Calculations on one N atom on free-standing bicrystalline graphene with a 21.8° misorientation (pentagon-heptagon tilt boundary) (at its landing site) with r2SCAN+rVV10 yield a highest harmonic wavenumber of the guest with the sheet frozen of 1027 cm-1, a 2nd highest harmonic normal-mode frequency of the guest with all host atoms fixed of 729 cm-1 and a 3rd highest harmonic vibrational frequency of the guest (sheet fixed) of 375 cm-1. Calculations on one S atom on free-standing monolayer 1H-MoS2 with two S vacancies, one in each face and as close as they can be (translocation transition state) with r2SCAN+rVV10 (remark: bonds of the sheet break open; changing places with one of the sheet's atoms may be far easier) yield a highest harmonic wavenumber of the guest with the sheet frozen of 498 cm-1, a 2nd highest harmonic normal-mode frequency of the guest with all host atoms fixed of 497 cm-1 and a frozen-sheet harmonic wavenumber, 3rd highest guest mode, signed (negative for imaginary) of -184 cm-1. With r2SCAN+rVV10, we obtain for one bromine atom on suspended defect-free monolayer 1H-WS2 (translocation transition state) (remark: bonds of the sheet break open; new bonds form within the sheet) a highest harmonic wavenumber of the guest with the sheet frozen of 345 cm-1, a 2nd highest harmonic normal-mode frequency of the guest with all host atoms fixed of 202 cm-1 and a 3rd highest harmonic vibrational frequency of the guest (sheet fixed) of 140 cm-1. Calculations on one boron atom on suspended defect-free monolayer 1H-WS2 (at its landing site) with r2SCAN+rVV10 yield a highest harmonic wavenumber of the guest with the sheet frozen of 755 cm-1, a 2nd highest harmonic normal-mode frequency of the guest with all host atoms fixed of 714 cm-1 and a 3rd highest harmonic vibrational frequency of the guest (sheet fixed) of 440 cm-1. With r2SCAN+rVV10, we obtain for one phosphorus atom on suspended defect-free monolayer 1H-WSe2 (at its landing site) (remark: within the noise) a 2nd highest harmonic normal-mode frequency of the guest with all host atoms fixed of 95 cm-1 and a 3rd highest harmonic vibrational frequency of the guest (sheet fixed) of 61 cm-1. Calculations on one S atom on free-standing graphene with a V6 pore whose 6 edge carbons are each capped by one F (translocation transition state) with r2SCAN+rVV10 yield a highest harmonic wavenumber of the guest with the sheet frozen of 457 cm-1, a 2nd highest harmonic normal-mode frequency of the guest with all host atoms fixed of 248 cm-1 and a 3rd highest harmonic vibrational frequency of the guest (sheet fixed) of 101 cm-1. With r2SCAN+rVV10, we obtain for a lone CH4 molecule on free-standing monolayer h-BN with a 13-atom three-ring hole centred on one B, each of its 9 rim atoms carrying one H (translocation transition state) (remark: within the noise) a guest harmonic frequency ω (12th highest mode, fixed sheet) of 80 cm-1, a guest harmonic frequency ω (13th highest mode, fixed sheet) of 22 cm-1 and a harmonic wavenumber of the guest with the sheet held still (14th highest mode, negative if imaginary) of -36 cm-1. With r2SCAN+rVV10, we obtain for one O atom on free-standing monolayer h-BN with a four-atom hole (one N and its three neighbours) whose 6 rim atoms are replaced by O (translocation transition state) (remark: the top is that of leaving the landing site, not of the opening itself; changing places with one of the sheet's atoms may be far easier) a highest harmonic wavenumber of the guest with the sheet frozen of 110 cm-1. With r2SCAN+rVV10, we obtain for one F atom on free-standing monolayer h-BN with a four-atom hole (one N and its three neighbours) (at the transition state for passing through) (remark: bonds of the sheet break open; within the noise) a frozen-sheet harmonic wavenumber, 3rd highest guest mode, signed (negative for imaginary) of -71 cm-1. With r2SCAN+rVV10, we obtain for one Se atom on freestanding graphene bearing a divacancy whose 4 pore-rim carbon atoms have been exchanged for O (translocation transition state) (remark: bonds of the sheet break open; within the noise) a 3rd highest harmonic vibrational frequency of the guest (sheet fixed) of 79 cm-1. Calculations on single Br atom on free-standing 1L h-BN with a single B vacancy rimmed by 3 substitutional O atoms (translocation transition state) with r2SCAN+rVV10 (remark: bonds of the sheet break open) yield a highest harmonic wavenumber of the guest with the sheet frozen of 332 cm-1 and a 2nd highest harmonic normal-mode frequency of the guest with all host atoms fixed of 248 cm-1.